DFT results

At the transition-state theory on r²SCAN+rVV10 level, bis(ethylcyclopentadienyl)ruthenium adsorbed on a full inhibitor layer of (tert-butyl)(dimethylamino)dimethylsilane (bound by SiMe2(tBu)(NMe2) + H* → SiC6H15* + C2H7N; 0.7 per nm²) on methylated amorphous SiO2 (a model of SiOCH), with 2.8 Si-CH3 and 1.4 OH per nm² (1.45 nm² cell) (remark: not checked against measurements; one patch of a glass that a learned potential made; the slab may have a lower form; with estimated vibrations) shows a Arrhenius activation energy of molecular desorption (250 °C) of 0.70 eV, a log10 of the prefactor of molecular desorption in s⁻¹ (250 °C) of 18.2, a log10 of the rate constant of molecular desorption in s⁻¹ (150 °C) of 9.9, a log10 of the rate constant of molecular desorption in s⁻¹ (250 °C) of 11.5 and a log10 of the rate constant of molecular desorption in s⁻¹ (350 °C) of 12.6.

At the transition-state theory on HSE06-D3(BJ)//r²SCAN+rVV10 level, (cyclopentadienyl)tris(dimethylamido)hafnium adsorbed on a full inhibitor layer of (dimethylamino)trimethylsilane (bound by SiMe3(NMe2) + H* → SiC3H9* + C2H7N; 2.5 per nm²) on amorphous HfO2 with 6.7 OH per 100 Å² of surface (1.19 nm² cell) (remark: not checked against measurements; one patch of a glass that a learned potential made; with estimated vibrations) shows a Arrhenius activation energy of molecular desorption (250 °C) of 0.84 eV, a log10 of the rate constant of molecular desorption in s⁻¹ (150 °C) of 9.0, a log10 of the rate constant of molecular desorption in s⁻¹ (250 °C) of 11.0 and a log10 of the rate constant of molecular desorption in s⁻¹ (350 °C) of 12.3.

At the transition-state theory on ωB97M-V//r²SCAN+rVV10 level, acetylacetone (enol) adsorbed on amorphous Al2O3 with 7.2 OH per 100 Å² of surface (1.11 nm² cell) (remark: not checked against measurements; one patch of a glass that a learned potential made; the slab has a lower form) shows a Arrhenius activation energy of molecular desorption (250 °C) of 1.38 eV, a log10 of the rate constant of molecular desorption in s⁻¹ (150 °C) of 2.4, a log10 of the rate constant of molecular desorption in s⁻¹ (250 °C) of 5.6, a log10 of the rate constant of molecular desorption in s⁻¹ (350 °C) of 7.7 and a log10 of the rate constant of molecular desorption in s⁻¹ (450 °C) of 9.2.

According to transition-state theory on r²SCAN+rVV10, Mo(CO)6 adsorbed on a full inhibitor layer of 3-hexyne (bound by hexyne → C6H9* + ½ H2; 3.4 per nm²) on pristine W(110) (1.48 nm² cell) (remark: not checked against measurements; with estimated vibrations) has a Arrhenius activation energy of molecular desorption (250 °C) of 0.37 eV, a log10 of the prefactor of molecular desorption in s⁻¹ (250 °C) of 16.4, a log10 of the rate constant of molecular desorption in s⁻¹ (150 °C) of 12.0 and a log10 of the rate constant of molecular desorption in s⁻¹ (250 °C) of 12.8.

According to transition-state theory on optB88-vdW//r²SCAN+rVV10, HfCl4 adsorbed on β-Si3N4(0001) with 6.0 OH and 6.0 NH per nm² (1.50 nm² cell) (remark: not checked against measurements; includes a surface proton's move; the slab has a lower form) has a Arrhenius activation energy of molecular desorption (250 °C) of 1.40 eV, a log10 of the rate constant of molecular desorption in s⁻¹ (150 °C) of 0.6, a log10 of the rate constant of molecular desorption in s⁻¹ (250 °C) of 3.8, a log10 of the rate constant of molecular desorption in s⁻¹ (350 °C) of 6.0 and a log10 of the rate constant of molecular desorption in s⁻¹ (450 °C) of 7.5.

At the transition-state theory on optB88-vdW//r²SCAN+rVV10 level, MoO2Cl2 adsorbed on pristine Ir(111) (1.02 nm² cell) (remark: not checked against measurements; the adsorbed molecule has a nearly broken bond) shows a Arrhenius activation energy of molecular desorption (250 °C) of 1.67 eV, a log10 of the rate constant of molecular desorption in s⁻¹ (150 °C) of -1.9, a log10 of the rate constant of molecular desorption in s⁻¹ (250 °C) of 2.0, a log10 of the rate constant of molecular desorption in s⁻¹ (350 °C) of 4.5 and a log10 of the rate constant of molecular desorption in s⁻¹ (450 °C) of 6.4.

According to transition-state theory on rev-vdW-DF2//r²SCAN+rVV10, trichloro(cyclopentadienyl)hafnium adsorbed on a full inhibitor layer of (dimethylamino)trimethylsilane (bound by SiMe3(NMe2) → SiC5H14N* + ½ H2; 1.9 per nm²), less one molecule per cell, on pristine Ru(0001) (1.57 nm² cell) (remark: not checked against measurements; with estimated vibrations) has a Arrhenius activation energy of molecular desorption (250 °C) of 2.33 eV, a log10 of the rate constant of molecular desorption in s⁻¹ (150 °C) of -8.7, a log10 of the rate constant of molecular desorption in s⁻¹ (250 °C) of -3.4 and a log10 of the rate constant of molecular desorption in s⁻¹ (350 °C) of 0.2.

According to transition-state theory on r²SCAN+rVV10, RuO4 adsorbed on a full inhibitor layer of butylamine (bound by BuNH2 → C4H10N* + ½ H2; 5.6 per nm²), less one molecule per cell, on clean TiN (100) facet (1.78 nm² cell) (remark: not checked against measurements; the adsorbed precursor has a lower state, perhaps behind a barrier; with estimated vibrations) has a Arrhenius activation energy of molecular desorption (250 °C) of 3.55 eV, a log10 of the prefactor of molecular desorption in s⁻¹ (250 °C) of 17.8, a log10 of the rate constant of molecular desorption in s⁻¹ (150 °C) of -24.5, a log10 of the rate constant of molecular desorption in s⁻¹ (250 °C) of -16.4 and a log10 of the rate constant of molecular desorption in s⁻¹ (350 °C) of -10.9.

At the transition-state theory on optB88-vdW//r²SCAN+rVV10 level, MoOCl4 adsorbed on a full inhibitor layer of trimethoxy(propyl)silane (bound by Si(nPr)(OMe)3 → SiC5H13O2* + CH2O* + ½ H2; 2.0 per nm²) on bare Mo(110) (1.54 nm² cell) (remark: not checked against measurements; with estimated vibrations) shows a Arrhenius activation energy of molecular desorption (400 °C) of 3.25 eV, a log10 of the rate constant of molecular desorption in s⁻¹ (250 °C) of -13.8, a log10 of the rate constant of molecular desorption in s⁻¹ (400 °C) of -6.8 and a log10 of the rate constant of molecular desorption in s⁻¹ (550 °C) of -2.3.

According to transition-state theory on optB88-vdW//r²SCAN+rVV10, (cyclopentadienyl)tris(dimethylamido)hafnium adsorbed on a full inhibitor layer of diethyl sulfide (bound by Et2S → C4H9S* + ½ H2; 2.7 per nm²), less one molecule per cell, on pristine Cu(111) (1.48 nm² cell) (remark: not checked against measurements; with estimated vibrations) has a Arrhenius activation energy of molecular desorption (250 °C) of 1.06 eV, a log10 of the rate constant of molecular desorption in s⁻¹ (150 °C) of 6.4, a log10 of the rate constant of molecular desorption in s⁻¹ (250 °C) of 8.9 and a log10 of the rate constant of molecular desorption in s⁻¹ (350 °C) of 10.5.